Calculated properties

Q: What does r2SCAN+D3(BJ) give for tetragonal Ga2AlAs3 [I-4m2, #119]?
A: The isotropic aggregate VP is 5.409 km s⁻¹, the polycrystalline transverse sound velocity is 3.127 km s⁻¹ and the elastic-constant Debye temperature TD is 365.4 K.

Task: estimate the MACE-MPA-0 (machine-learned potential) result for cubic Ba2ZrNbO6 [Fm-3m, #225].
Answer: isotropic aggregate VP 6.361 km s⁻¹, polycrystalline transverse sound velocity 3.491 km s⁻¹ and elastic-constant Debye temperature TD 471.2 K

Task: estimate the PET-MAD-S 1.6 (machine-learned potential) result for cubic NaCsGeCl6 [F-43m, #216].
Answer: isotropic aggregate VP 3.361 km s⁻¹, polycrystalline transverse sound velocity 1.846 km s⁻¹ and elastic-constant Debye temperature TD 197.2 K

Task: estimate the PBE result for half-Heusler YPdBi [F-43m, #216].
Answer: isotropic aggregate VP 3.802 km s⁻¹, polycrystalline transverse sound velocity 2.046 km s⁻¹ and elastic-constant Debye temperature TD 231.3 K